Relaxed structures from a DFT study of these cases:
- an O vacancy with added NH near the interface of amorphous SiO2 on amorphous InGaZnO4
- an O vacancy near the interface of amorphous SiO2 on amorphous InGaZnO4

They can include metastable forms and reference structures, such as a clean host or a free molecule. Learned potentials proposed many of the starting structures, and made any amorphous part.

A periodic cell (Ga20HIn20NO149Si35Zn20), relaxed in HSE06:
246
Lattice="11 0 0 0 11 0 0 0 26.3236" pbc="T T T"
O 4.749 10.322 0.025
Si 9.308 10.086 0.082
O 7.617 9.969 0.166
O 9.741 0.558 0.406
O 6.702 1.901 0.394
O 1.557 7.49 0.526
Zn 8.831 2.16 0.59
O 4.637 3.768 0.554
Zn 0.434 5.806 0.59
Ga 6.269 0.161 0.713
O 2.164 2.498 0.722
O 2.125 10.447 0.816
In 5.395 5.803 0.923
O 9.529 6.053 0.998
O 6.653 7.457 1.115
O 9.997 9.051 1.152
In 8.625 7.612 1.875
Ga 0.936 8.731 1.914
Zn 2.999 3.874 1.976
In 1.907 1.008 2.202
O 9.054 3.224 2.183
O 1.052 4.733 2.188
O 6.051 10.785 2.476
O 4.323 5.407 2.679
Zn 4.617 9.392 2.732
O 2.721 8.47 2.846
Ga 10.691 3.609 2.866
O 10.978 7.496 3.091
O 0.751 10.26 3.126
O 5.996 2.835 3.194
O 0.445 2.007 3.315
O 3.129 2.536 3.443
O 3.51 10.942 3.352
Zn 7.862 2.5 3.478
O 8.171 8.561 3.65
Ga 5.555 4.507 3.801
Zn 3.665 6.995 3.754
O 7.018 5.609 3.923
Zn 0.809 5.911 3.891
Zn 7.415 10.309 3.853
In 5.038 1.202 4.019
O 8.558 0.845 4.247
Ga 2.24 9.853 4.166
O 5.143 8.216 4.263
O 10.363 4.534 4.496
In 10.642 0.62 4.656
Zn 6.844 7.401 4.844
In 9.957 8.168 4.782
O 2.42 6.138 4.94
Ga 2.565 2.204 5.175
O 6.165 10.889 5.267
O 1.746 0.563 5.406
In 8.416 4.956 5.381
O 4.769 4.576 5.464
O 7.309 3.176 5.593
O 2.638 9.014 5.716
O 10.559 9.842 5.72
O 8.588 6.967 5.82
O 4.259 1.876 5.912
Zn 5.06 9.316 5.975
O 0.191 7.018 6.119
O 10.114 1.883 6.294
O 1.879 3.56 6.262
Zn 10.884 3.676 6.324
Ga 3.157 4.98 6.289
In 7.938 1.266 6.362
Ga 1.894 7.531 6.526
Ga 5.662 3.535 6.755
O 6.236 7.955 6.952
O 9.459 4.796 7.284
In 2.03 10.495 7.26
O 8.195 10.519 7.436
O 2.987 6.375 7.453
Ga 10.037 6.624 7.536
O 6.153 1.851 7.617
Zn 10.061 9.837 7.605
O 4.258 10.163 7.565
Ga 4.532 0.982 7.651
O 6.61 4.918 7.683
O 4.01 3.896 7.905
Ga 7.544 8.856 7.859
O 2.778 1.268 8.224
O 1.598 8.625 8.189
Zn 10.389 1.675 8.306
O 9.229 8.131 8.256
O 0.343 0.004 8.428
Zn 5.728 6.639 8.401
O 8.508 2.229 8.458
Ga 2.408 3.037 8.468
Ga 7.989 4.036 8.603
O 0.575 3.267 8.74
O 0.373 6.158 8.817
Ga 6.851 1.482 9.434
In 2.308 6.959 9.411
O 4.361 7.644 9.492
O 6.85 9.121 9.561
O 5.074 0.706 9.679
Ga 10.803 4.667 9.703
In 4.77 9.616 9.712
Zn 4.847 4.094 9.831
O 6.648 3.313 9.927
O 8.964 4.906 9.932
Zn 0.938 9.625 9.962
O 3.127 3.043 10.263
O 6.323 6.172 10.417
O 3.535 5.568 10.571
O 2.878 10.102 10.73
O 10.266 10.281 10.749
O 7.734 0.724 10.878
In 3.172 1.117 10.918
In 8.343 9.589 10.884
O 1.4 7.999 11.102
Ga 7.951 5.86 11.216
O 0.58 4.965 11.345
Ga 4.809 6.76 11.316
O 9.814 2.558 11.427
Zn 2.454 4.296 11.591
Ga 10.511 0.868 11.661
O 8.984 7.307 11.67
O 1.259 1.383 11.849
In 7.779 2.726 11.81
O 4.782 8.524 12.048
O 5.738 2.503 12.314
In 0.169 6.891 12.363
O 7.564 4.679 12.573
Zn 10.779 3.765 12.685
In 2.721 8.951 12.701
O 7.575 9.464 12.8
O 3.631 1.1 12.996
O 4.596 5.822 13.087
O 9.949 0.065 13.313
O 2.208 6.984 13.435
Si 5.123 1.554 13.504
O 2.47 4.314 13.475
Ga 5.757 9.222 13.541
O 5.942 0.146 13.649
Zn 7.91 0.24 13.575
O 10.233 5.51 13.637
Zn 8.521 7.901 13.555
O 10.434 8.413 13.672
O 1.363 10.214 13.821
In 1.754 1.418 13.946
O 8.295 2.098 13.944
In 5.917 4.261 13.872
Si 3.136 5.721 13.909
Si 10.79 9.911 14.12
N 0.031 2.714 14.297
O 6.661 7.841 14.477
O 4.06 9.261 14.507
O 5.162 2.549 14.743
H 0.556 3.304 14.943
Si 9.452 2.548 14.994
Si 9.74 5.456 15.169
O 8.663 6.669 15.389
O 9.053 4.038 15.515
O 6.364 5.334 15.497
O 3.456 5.734 15.502
Si 7.014 6.753 15.639
O 10.285 10.083 15.657
O 2.246 1.842 15.852
O 0.016 5.644 16.13
Si 4.058 9.655 16.096
O 9.586 1.563 16.265
O 5.34 10.611 16.296
O 2.735 10.405 16.621
O 7.848 10.716 16.559
Si 9.436 0.01 16.674
O 4.365 3.736 17.036
Si 3.6 5.138 17.002
O 4.293 8.39 17.047
Si 2.497 0.946 17.132
O 6.712 7.343 17.109
Si 6.463 0.19 17.277
O 6.29 1.792 17.401
O 2.093 4.97 17.602
Si 0.569 5.497 17.628
Si 4.936 2.537 17.925
Si 5.299 7.46 17.893
O 3.779 1.412 18.02
O 4.474 6.083 17.997
O 1.247 0.988 18.155
O 9.95 10.739 18.17
O 0.52 6.981 18.278
O 10.61 4.508 18.484
O 6.383 10.561 18.765
Si 10.938 0.703 19.021
O 10.077 2.043 19.299
O 5.725 8.078 19.336
O 5.319 3.112 19.396
O 2.553 8.08 19.608
Si 1.102 7.369 19.72
Si 10.346 3.553 19.761
Si 5.817 9.601 19.918
O 4.287 9.93 20.349
O 0.344 0.017 20.415
O 3.111 4.048 20.454
O 0.118 8.394 20.487
O 1.277 6.019 20.575
O 0.653 3.499 20.698
Si 4.691 3.853 20.663
O 9.111 4.093 20.68
O 5.284 5.347 20.879
Si 3.289 8.784 20.873
Si 1.751 4.581 21.105
Si 0.588 9.713 21.314
O 6.677 9.776 21.264
O 4.019 7.619 21.741
O 2.14 9.519 21.737
O 4.951 2.993 22.004
Si 5.004 6.388 22.079
Si 8.808 3.961 22.261
O 6.452 6.967 22.448
O 7.526 3.026 22.52
O 1.898 4.735 22.699
O 10.778 9.852 22.68
O 8.88 8.044 22.831
Si 6.717 10.364 22.786
O 6.048 0.832 22.885
Si 6.094 2.429 22.987
O 10.136 3.425 23.007
O 8.523 5.413 22.973
O 8.296 10.604 23.096
Si 7.847 6.876 23.209
O 4.358 5.545 23.331
Si 9.405 9.482 23.393
O 6.063 9.367 23.849
Si 2.907 5.057 23.899
O 5.769 2.9 24.506
Si 10.547 3.457 24.576
O 2.365 6.342 24.74
O 0.712 2.371 24.835
O 2.948 3.69 24.782
O 7.591 6.913 24.819
O 9.684 9.428 24.974
O 2.956 0.92 25.106
O 2.824 9.085 25.08
O 10.874 4.947 25.169
O 9.117 3.194 25.33
Si 2.226 2.366 25.427
In 6.188 8.446 25.628
In 8.692 5.277 25.652
Si 2.752 7.578 25.714
Si 3.148 10.482 25.886
Si 5.937 3.221 26.08
O 4.305 7.285 26.19
O 6.865 4.557 26.314

A periodic cell (Ga20HIn20NO149Si35Zn20, charge +5, net moment 1 μB), relaxed in HSE06:
246
Lattice="11 0 0 0 11 0 0 0 26.3236" pbc="T T T"
Si 9.283 10.102 0.045
O 6.848 4.563 0.073
O 7.583 10.005 0.137
O 4.551 10.332 0.274
O 9.755 0.548 0.442
O 6.653 1.919 0.39
Zn 8.823 2.136 0.427
Zn 0.429 5.811 0.514
O 1.539 7.475 0.528
O 4.582 3.808 0.557
Ga 6.203 0.171 0.661
O 1.999 2.518 0.667
O 1.889 10.397 0.777
In 5.393 5.844 0.939
O 9.548 6.005 1.057
O 6.738 7.439 1.105
O 9.967 9.046 1.106
Zn 2.952 3.911 1.829
Ga 0.836 8.822 1.809
In 8.687 7.597 1.939
In 1.718 1.036 2.105
O 9.145 3.14 2.074
O 1.024 4.783 2.204
Zn 4.405 9.537 2.438
O 5.979 10.93 2.456
O 4.272 5.494 2.671
O 2.502 8.543 2.831
Ga 10.666 3.677 2.872
O 10.811 7.583 3.109
O 0.584 10.389 3.128
O 3.335 0.013 3.248
Zn 7.824 2.431 3.183
O 3.115 2.61 3.279
O 6.023 2.958 3.264
O 0.534 2.17 3.571
Zn 3.549 7.091 3.632
O 8.103 8.602 3.719
In 4.87 1.326 3.814
Ga 5.468 4.608 3.802
Zn 0.734 6.016 3.793
Zn 7.25 10.336 3.809
O 6.941 5.712 3.96
O 5.004 8.383 4.029
Ga 2.106 9.926 4.13
O 8.465 0.869 4.171
O 10.215 4.606 4.492
In 10.524 0.619 4.661
Zn 6.668 7.516 4.67
Ga 2.253 2.293 4.891
O 2.321 6.237 4.915
In 9.886 8.226 4.856
O 5.966 0.074 5.222
O 1.662 0.598 5.415
In 8.307 5.034 5.37
O 4.677 4.724 5.475
O 4.022 2.044 5.691
O 2.595 9.084 5.69
O 7.191 3.297 5.836
Zn 4.86 9.389 5.762
O 10.658 9.851 5.813
O 8.573 7.021 6.011
In 7.701 1.257 6.196
O 1.683 3.59 6.152
Zn 10.706 3.661 6.232
Ga 2.979 4.962 6.192
O 0.148 7.059 6.182
O 9.903 1.882 6.314
Ga 1.881 7.555 6.447
Ga 5.5 3.6 6.716
O 6.062 7.976 6.675
O 8.103 10.395 7.043
Ga 4.282 0.962 7.131
In 1.783 10.491 7.218
O 9.26 4.788 7.383
O 3.066 6.413 7.389
Ga 9.917 6.654 7.52
O 4.238 10.187 7.504
O 5.819 1.857 7.556
Ga 7.397 8.805 7.627
Zn 9.892 9.886 7.613
O 3.75 3.886 7.839
Zn 5.181 6.65 7.831
O 6.28 4.921 7.889
O 2.75 1.189 8.249
O 1.603 8.605 8.199
Zn 10.182 1.653 8.26
Ga 2.242 2.949 8.425
O 9.064 8.141 8.404
O 0.174 0.001 8.518
Ga 7.859 4.052 8.533
O 8.228 2.119 8.558
O 0.429 3.176 8.759
O 0.264 6.141 8.806
Ga 6.514 1.575 9.236
O 6.834 9.313 9.332
In 2.274 6.879 9.375
O 4.377 7.611 9.397
In 4.764 9.63 9.549
Zn 4.667 4.13 9.636
Ga 10.789 4.641 9.721
Zn 0.929 9.444 9.912
O 6.444 3.315 9.953
O 5.233 0.617 10.108
O 8.917 4.482 10.117
O 2.98 3.007 10.266
In 8.434 8.782 10.518
O 3.605 5.532 10.601
O 6.637 6.482 10.595
In 3.122 1.052 10.728
O 2.862 10.047 10.678
O 10.234 9.819 10.789
Ga 4.936 6.781 11.095
O 1.485 7.861 11.116
O 0.642 4.94 11.302
Ga 8.085 5.737 11.307
O 8.764 1.181 11.47
In 7.731 2.882 11.588
Zn 2.392 4.262 11.636
O 9.228 7.112 11.608
Ga 10.441 0.383 11.655
O 1.089 1.184 11.891
O 4.804 8.424 11.989
In 0.279 6.698 12.418
O 5.806 2.607 12.479
O 7.62 9.329 12.453
In 2.799 8.828 12.571
O 7.705 4.593 12.678
O 10.378 3.119 12.819
O 3.678 1.105 12.874
Zn 8.015 0.182 13.104
O 4.646 5.715 13.116
O 6.042 0.057 13.429
Si 5.193 1.412 13.388
Zn 8.622 7.911 13.421
Ga 5.9 9.089 13.37
O 2.277 6.969 13.488
O 10.064 10.969 13.489
O 2.45 4.343 13.677
O 10.473 8.275 13.72
In 1.871 1.013 13.836
N 10.581 2.648 13.823
In 5.996 4.278 13.847
O 10.216 5.525 13.768
Si 3.249 5.772 13.941
O 1.427 9.982 13.868
O 7.97 1.941 14.208
Si 10.842 9.731 14.241
O 6.927 7.739 14.376
O 4.249 9.23 14.419
O 5.078 2.3 14.793
Si 9.044 2.411 15.228
Si 9.78 5.409 15.269
Zn 1.716 3.98 15.465
O 6.466 5.292 15.486
H 5.567 2.007 15.583
O 9.127 3.935 15.613
O 3.492 5.764 15.558
O 1.953 2.05 15.652
Si 7.12 6.727 15.672
O 8.764 6.545 15.79
O 10.36 9.9 15.778
Si 4.168 9.758 15.956
O 0.216 5.301 16.113
O 2.865 10.74 16.141
O 9.786 1.427 16.218
O 5.479 10.657 16.234
O 7.931 10.743 16.741
Si 9.532 10.877 16.764
Si 2.464 1.099 16.951
O 4.595 3.895 17.026
O 6.552 7.458 16.98
Si 3.732 5.238 17.078
O 4.173 8.609 17.073
Si 6.506 0.219 17.336
O 6.283 1.855 17.269
O 2.183 4.776 17.489
Si 0.654 5.403 17.708
O 3.729 1.634 17.772
Si 4.993 2.63 17.945
Si 5.227 7.666 17.88
O 1.258 0.97 17.966
O 4.403 6.281 18.064
O 0.656 6.929 18.177
O 10.07 10.649 18.241
O 10.681 4.433 18.505
O 6.235 10.771 18.844
Si 0.065 0.66 19.023
O 10.183 1.98 19.269
O 5.748 8.255 19.279
O 5.32 3.073 19.436
O 2.562 8.079 19.608
Si 1.112 7.374 19.686
Si 10.385 3.48 19.805
Si 5.744 9.726 19.992
O 3.128 4.111 20.393
O 0.1 8.407 20.393
O 4.2 9.955 20.412
O 0.629 10.998 20.35
O 1.228 5.977 20.471
O 9.086 3.993 20.605
O 0.696 3.462 20.725
Si 4.686 3.858 20.709
O 5.344 5.32 20.909
Si 3.265 8.744 20.925
Si 1.764 4.592 21.1
Si 0.599 9.685 21.294
O 6.608 9.862 21.322
O 4.03 7.564 21.711
O 2.089 9.362 21.832
O 4.869 2.973 22.029
Si 5.032 6.369 22.107
Si 8.755 3.959 22.197
O 7.453 3.059 22.476
O 6.439 7.029 22.476
O 10.677 9.952 22.555
O 1.925 4.803 22.672
O 8.522 5.45 22.795
O 8.864 8.092 22.799
O 10.093 3.439 22.931
Si 6.65 10.412 22.868
O 5.98 0.872 22.983
Si 6.046 2.467 23.017
Si 7.877 6.881 23.152
O 8.227 10.642 23.156
O 4.384 5.522 23.351
Si 9.368 9.533 23.361
Si 2.927 5.034 23.906
O 5.975 9.425 23.935
O 5.746 2.995 24.518
Si 10.492 3.472 24.497
O 0.634 2.359 24.747
O 2.911 3.635 24.738
O 2.4 6.285 24.797
O 7.65 6.871 24.775
O 9.691 9.47 24.937
O 2.866 0.883 25.134
O 10.829 4.943 25.133
O 2.79 9.06 25.087
O 9.041 3.22 25.227
Si 2.13 2.342 25.369
In 6.287 8.368 25.602
In 8.675 5.274 25.709
Si 2.754 7.558 25.733
Si 3.015 10.451 25.913
Si 5.895 3.259 26.096
O 4.316 7.328 26.234

A periodic cell (Ga20HIn20NO149Si35Zn20, charge +6), relaxed in HSE06:
246
Lattice="11 0 0 0 11 0 0 0 26.3236" pbc="T T T"
O 6.834 4.568 0.09
Si 9.32 10.118 0.117
O 7.657 10.112 0.236
O 6.673 1.929 0.321
Zn 8.745 2.115 0.329
O 4.493 10.399 0.369
O 9.904 0.58 0.538
Zn 0.48 5.808 0.492
O 1.829 2.476 0.645
O 4.574 3.76 0.597
O 1.602 7.459 0.56
Ga 6.184 0.201 0.681
O 1.771 10.372 0.727
In 5.417 5.861 0.982
O 9.594 5.975 1.107
O 6.812 7.44 1.088
O 10.009 9.057 1.139
In 0.764 0.948 1.642
Zn 2.895 3.743 1.802
Ga 0.875 8.764 1.836
O 9.238 3.038 1.977
In 8.739 7.588 1.972
O 1.063 4.811 2.177
Zn 4.359 9.741 2.432
O 6.044 0.058 2.484
O 4.32 5.631 2.685
Ga 10.678 3.745 2.815
O 2.51 8.7 2.816
O 10.828 7.606 3.126
O 0.479 10.427 3.139
Zn 7.925 2.434 3.158
O 3.372 0.226 3.287
O 0.586 2.201 3.431
O 6.197 3.015 3.498
O 3.455 3.087 3.513
Zn 3.556 7.221 3.566
O 8.127 8.637 3.705
Ga 5.312 4.584 3.848
Zn 0.764 6.038 3.791
Zn 7.273 10.38 3.839
In 4.941 1.416 3.863
O 5.013 8.524 3.931
O 6.875 5.713 3.951
Ga 2.119 10.153 4.065
O 8.505 0.91 4.219
O 10.155 4.649 4.399
Zn 6.589 7.539 4.525
In 10.565 0.702 4.726
Ga 2.325 2.373 4.773
O 2.366 6.326 4.858
In 9.912 8.342 4.868
O 6.005 0.137 5.272
In 8.275 5.136 5.314
O 1.688 0.73 5.399
O 4.739 4.828 5.608
O 2.572 9.181 5.601
Zn 4.849 9.412 5.701
O 4.115 2.134 5.797
O 10.758 9.914 5.875
O 1.675 3.682 5.97
O 8.522 7.177 6.036
Zn 10.74 3.729 6.142
Ga 2.963 5.004 6.135
O 0.164 7.067 6.104
O 7.276 3.419 6.24
In 7.7 1.236 6.269
O 9.922 1.96 6.306
Ga 1.904 7.624 6.355
O 5.977 7.903 6.553
Ga 5.393 3.549 6.821
O 8.165 10.255 6.869
Ga 4.326 0.954 7.161
O 9.345 4.861 7.217
In 1.758 10.513 7.166
O 3.063 6.454 7.328
Ga 7.537 8.562 7.338
O 4.202 10.168 7.431
Ga 10.046 6.648 7.518
O 5.822 1.824 7.731
Zn 5.134 6.593 7.734
Zn 9.881 9.871 7.676
O 3.674 3.91 7.901
O 1.587 8.602 8.125
Zn 10.234 1.678 8.219
Ga 7.931 3.972 8.196
O 6.178 4.825 8.157
O 2.791 1.162 8.293
O 9.155 8.052 8.384
O 0.18 0.02 8.53
O 8.259 2.07 8.508
Ga 2.271 2.921 8.561
O 0.455 3.146 8.753
O 0.346 6.047 8.771
O 6.864 9.115 9.047
In 2.275 6.851 9.298
In 4.871 9.524 9.327
Ga 6.651 1.52 9.393
O 4.349 7.566 9.399
Zn 4.77 4.141 9.646
Ga 10.776 4.588 9.716
Zn 0.862 9.435 9.831
O 8.883 4.487 9.877
O 5.339 0.392 10.112
O 6.287 3.07 10.319
O 2.955 2.915 10.37
In 8.227 8.491 10.417
In 3.374 0.964 10.593
O 3.617 5.489 10.614
O 10.033 9.685 10.556
O 6.65 6.631 10.729
O 2.654 10.086 10.66
O 1.395 7.793 11.008
Ga 8.05 5.572 11.137
Ga 4.883 6.789 11.124
O 8.234 1 11.221
O 0.628 4.798 11.313
Ga 9.841 0.201 11.407
O 9.199 6.957 11.519
Zn 2.432 4.253 11.687
O 0.477 1.504 11.915
In 7.481 2.719 11.986
O 4.666 8.423 12.05
In 0.237 6.602 12.326
In 2.638 8.822 12.396
O 7.482 9.181 12.419
O 7.644 4.616 12.646
O 3.505 1.067 12.772
N 0.462 1.897 13.078
O 5.604 2.733 13.055
O 4.592 5.875 13.118
Zn 7.826 10.997 13.141
O 9.86 10.82 13.235
O 5.904 0.037 13.343
Zn 8.579 7.754 13.31
O 10.434 2.534 13.408
Ga 5.803 8.995 13.417
Si 4.96 1.323 13.491
O 2.2 7.024 13.475
O 10.448 8.238 13.532
O 10.178 5.527 13.708
O 1.342 10.051 13.739
O 2.492 4.402 13.779
In 6 4.61 13.905
O 8.056 1.87 13.989
Si 3.205 5.88 13.988
Si 10.75 9.7 14.046
O 6.949 7.687 14.434
In 2.327 0.702 14.46
O 4.283 9.294 14.624
Si 9.284 2.383 14.846
O 4.427 1.522 15.025
Si 9.824 5.345 15.216
O 9.189 3.848 15.426
Zn 1.752 3.894 15.515
O 3.598 5.938 15.572
O 10.288 9.85 15.584
H 4.959 0.998 15.673
O 6.493 5.331 15.657
O 8.841 6.48 15.822
Si 7.22 6.751 15.775
O 9.98 1.38 15.866
O 1.917 2.02 16.018
O 0.261 5.276 16.064
Si 4.256 9.731 16.178
O 2.895 10.717 16.404
O 5.519 10.72 16.441
Si 9.618 10.934 16.58
O 8.016 10.887 16.69
O 4.579 3.857 16.9
Si 3.816 5.271 17.041
O 6.706 7.52 17.083
Si 2.547 1.127 17.291
O 4.302 8.594 17.279
O 6.416 1.909 17.43
O 2.25 4.845 17.444
Si 6.656 0.298 17.461
Si 0.706 5.447 17.653
O 3.894 1.641 17.954
Si 5.106 2.725 17.951
Si 5.384 7.613 18.012
O 10.253 10.723 18.016
O 4.574 6.208 18.082
O 0.712 6.961 18.161
O 1.471 0.951 18.415
O 10.73 4.484 18.455
O 6.497 10.699 18.93
Si 0.008 0.695 19.062
O 10.14 2.044 19.125
O 5.392 3.351 19.383
O 5.893 8.184 19.422
O 2.607 8.062 19.621
Si 10.387 3.518 19.726
Si 1.145 7.377 19.688
Si 5.87 9.697 20.053
O 4.297 9.967 20.309
O 3.131 4.165 20.4
O 0.141 8.415 20.399
O 0.197 0.035 20.485
O 9.09 4.027 20.53
O 1.211 5.987 20.488
O 0.692 3.453 20.662
Si 4.705 4 20.696
O 5.307 5.478 20.949
Si 3.293 8.836 20.884
Si 1.742 4.589 21.092
Si 0.558 9.706 21.316
O 6.627 9.847 21.443
O 2.124 9.596 21.679
O 3.994 7.705 21.803
O 4.913 3.054 21.974
Si 8.758 4.046 22.117
Si 4.972 6.478 22.176
O 7.476 3.145 22.463
O 8.497 5.557 22.629
O 1.876 4.764 22.679
O 6.357 7.119 22.652
O 10.794 9.809 22.702
O 8.796 8.177 22.842
O 10.094 3.557 22.878
Si 6.728 10.505 22.934
O 6.036 0.955 22.965
Si 6.067 2.552 22.987
Si 7.862 6.921 23.161
O 8.323 10.745 23.154
O 4.313 5.558 23.357
Si 9.393 9.572 23.408
Si 2.869 5.051 23.91
O 6.087 9.608 24.104
Si 10.48 3.502 24.44
O 5.728 3.069 24.49
O 0.604 2.358 24.668
O 2.869 3.666 24.78
O 2.354 6.313 24.795
O 7.727 6.843 24.794
O 9.686 9.542 24.993
O 2.832 0.898 25.148
O 10.818 4.941 25.141
O 2.835 9.075 25.116
O 9.031 3.212 25.166
Si 2.081 2.352 25.345
In 6.355 8.337 25.604
Si 2.793 7.562 25.734
In 8.689 5.256 25.769
Si 2.981 10.475 25.947
Si 5.872 3.278 26.077
O 4.37 7.304 26.179

A periodic cell (Ga20HIn20NO149Si35Zn20, charge +5, net moment 1 μB), relaxed in HSE06:
246
Lattice="11 0 0 0 11 0 0 0 26.3236" pbc="T T T"
O 6.822 4.552 0.074
Si 9.32 10.105 0.105
O 7.653 10.095 0.212
O 6.666 1.915 0.322
Zn 8.738 2.112 0.349
O 4.51 10.375 0.363
O 9.893 0.569 0.542
Zn 0.472 5.792 0.494
O 1.832 2.454 0.638
O 4.564 3.741 0.595
O 1.596 7.444 0.557
Ga 6.19 0.185 0.687
O 1.786 10.355 0.727
In 5.412 5.842 0.98
O 9.584 5.981 1.08
O 6.795 7.435 1.091
O 10.008 9.044 1.127
In 0.764 0.922 1.636
Zn 2.891 3.703 1.818
Ga 0.89 8.744 1.852
O 9.207 3.08 1.972
In 8.729 7.582 1.965
O 1.067 4.789 2.17
O 6.072 0.031 2.489
Zn 4.404 9.698 2.462
O 4.35 5.607 2.703
Ga 10.681 3.724 2.813
O 2.543 8.666 2.819
O 10.847 7.577 3.112
O 0.511 10.386 3.129
Zn 7.943 2.426 3.181
O 3.42 0.177 3.3
O 0.543 2.158 3.39
O 3.444 3.028 3.518
O 6.203 3.004 3.475
Zn 3.591 7.199 3.594
O 8.15 8.633 3.701
Zn 0.791 6.015 3.797
In 4.965 1.397 3.87
Ga 5.381 4.595 3.858
Zn 7.298 10.372 3.864
O 6.928 5.716 3.958
O 5.053 8.49 3.969
Ga 2.146 10.129 4.068
O 8.524 0.907 4.231
O 10.199 4.638 4.406
Zn 6.646 7.534 4.592
In 10.592 0.696 4.725
Ga 2.405 2.355 4.856
O 2.39 6.309 4.87
In 9.938 8.32 4.856
O 6.031 0.124 5.287
In 8.324 5.132 5.33
O 1.716 0.717 5.397
O 4.772 4.806 5.602
O 2.614 9.171 5.61
Zn 4.877 9.399 5.734
O 4.162 2.109 5.819
O 10.78 9.9 5.834
O 1.722 3.674 6.01
O 8.549 7.173 6.029
O 0.192 7.058 6.104
O 7.311 3.418 6.216
Zn 10.782 3.733 6.163
Ga 3.011 5.011 6.161
In 7.74 1.251 6.293
O 9.967 1.964 6.301
Ga 1.927 7.623 6.377
O 6.027 7.915 6.604
Ga 5.445 3.556 6.84
O 8.202 10.284 6.905
Ga 4.414 0.943 7.199
O 9.38 4.869 7.228
In 1.851 10.517 7.184
O 3.094 6.462 7.341
Ga 7.568 8.604 7.402
Ga 10.077 6.665 7.53
O 4.24 10.16 7.473
Zn 9.954 9.883 7.646
O 5.906 1.821 7.747
Zn 5.182 6.615 7.807
O 3.73 3.918 7.903
O 6.227 4.835 8.142
O 1.598 8.608 8.126
Zn 10.29 1.689 8.221
Ga 7.97 3.984 8.223
O 2.853 1.186 8.29
O 9.209 8.097 8.38
O 0.254 0.039 8.482
O 8.326 2.094 8.5
Ga 2.31 2.94 8.558
O 0.493 3.177 8.758
O 0.371 6.057 8.778
O 6.909 9.133 9.109
In 2.287 6.876 9.321
Ga 6.753 1.504 9.44
O 4.355 7.574 9.414
In 4.902 9.52 9.412
Zn 4.808 4.155 9.672
Ga 10.792 4.606 9.737
O 8.903 4.499 9.886
Zn 0.899 9.487 9.858
O 5.392 0.407 10.116
O 6.332 3.083 10.301
O 2.975 2.932 10.364
In 8.349 8.643 10.463
In 3.433 0.989 10.581
O 3.596 5.492 10.603
O 10.103 9.851 10.586
O 2.724 10.099 10.648
O 6.592 6.566 10.659
O 1.413 7.839 11.019
Ga 8.044 5.631 11.102
O 8.238 1.001 11.155
Ga 4.873 6.77 11.159
O 0.599 4.858 11.349
O 9.219 7.002 11.444
Ga 9.957 0.382 11.478
Zn 2.394 4.245 11.671
O 0.204 1.799 11.939
In 7.566 2.763 11.96
O 4.7 8.434 12.041
In 0.23 6.653 12.348
In 2.673 8.841 12.432
O 7.528 9.154 12.438
O 7.643 4.672 12.612
O 3.607 1.042 12.726
O 5.699 2.709 13.071
O 4.588 5.869 13.112
Zn 7.884 10.998 13.106
N 0.599 1.91 13.166
O 9.877 10.865 13.271
O 5.983 0.023 13.418
Zn 8.626 7.661 13.35
Ga 5.845 8.989 13.429
Si 5.027 1.31 13.503
O 2.193 7.015 13.463
O 10.467 8.303 13.493
O 2.471 4.399 13.702
O 1.37 10.054 13.722
O 8.275 1.929 13.82
O 9.927 5.806 13.769
O 10.869 2.812 13.91
In 6.024 4.611 13.891
Si 3.189 5.858 13.973
Si 10.772 9.745 14.049
In 2.269 0.811 14.32
O 6.963 7.683 14.448
O 4.267 9.258 14.581
Si 9.417 2.442 14.802
O 4.426 1.542 15.002
Zn 1.4 3.814 15.22
Si 9.703 5.404 15.275
O 9.117 3.89 15.415
O 3.544 5.9 15.554
O 10.308 9.889 15.592
H 4.908 1.009 15.675
O 6.438 5.348 15.656
Si 7.152 6.769 15.817
O 9.866 1.414 15.944
O 1.894 2.063 15.94
O 0.201 5.283 16.026
O 8.758 6.488 16.014
Si 4.17 9.728 16.126
O 2.836 10.743 16.302
O 5.449 10.684 16.428
Si 9.557 10.939 16.578
O 7.951 10.815 16.665
O 4.553 3.843 16.907
Si 3.729 5.224 17.022
O 6.563 7.568 17.069
Si 2.487 1.145 17.191
O 4.154 8.601 17.248
Si 6.598 0.252 17.434
O 6.36 1.865 17.416
O 2.194 4.827 17.473
Si 0.674 5.416 17.623
O 3.824 1.619 17.914
Si 5.049 2.687 17.931
Si 5.233 7.621 17.986
O 10.145 10.711 18.04
O 4.469 6.198 18.056
O 0.658 6.932 18.147
O 1.381 0.963 18.291
O 10.676 4.468 18.43
O 6.431 10.67 18.915
Si 10.968 0.688 19.024
O 10.096 2.03 19.156
O 5.338 3.284 19.381
O 5.751 8.174 19.405
O 2.562 8.056 19.609
Si 10.352 3.516 19.713
Si 1.1 7.365 19.662
Si 5.793 9.684 20.039
O 4.231 9.975 20.346
O 0.261 0.029 20.434
O 3.103 4.163 20.413
O 0.092 8.408 20.366
O 9.066 4.032 20.538
O 1.177 5.995 20.499
O 0.66 3.463 20.648
Si 4.676 3.968 20.684
O 5.3 5.44 20.93
Si 3.249 8.806 20.885
Si 1.71 4.593 21.086
Si 0.527 9.692 21.282
O 6.578 9.816 21.422
O 2.073 9.522 21.711
O 3.972 7.667 21.78
O 4.888 3.036 21.975
Si 8.738 4.016 22.124
Si 4.957 6.447 22.148
O 7.456 3.108 22.46
O 6.344 7.086 22.626
O 10.726 9.836 22.645
O 1.842 4.754 22.679
O 8.479 5.517 22.676
O 10.076 3.517 22.879
O 8.782 8.146 22.85
Si 6.673 10.469 22.916
O 5.991 0.925 22.954
Si 6.04 2.523 22.979
Si 7.837 6.896 23.166
O 8.263 10.71 23.153
O 4.295 5.534 23.336
Si 9.358 9.561 23.393
Si 2.852 5.035 23.896
O 6.033 9.565 24.081
Si 10.472 3.476 24.439
O 5.713 3.037 24.488
O 0.601 2.335 24.668
O 2.86 3.648 24.767
O 2.348 6.297 24.791
O 7.689 6.832 24.799
O 9.692 9.552 24.973
O 2.84 0.88 25.146
O 10.811 4.918 25.136
O 2.839 9.057 25.116
O 9.025 3.191 25.171
Si 2.081 2.333 25.34
In 6.325 8.331 25.609
Si 2.786 7.544 25.733
In 8.679 5.241 25.753
Si 2.994 10.457 25.948
Si 5.861 3.258 26.073
O 4.361 7.28 26.18
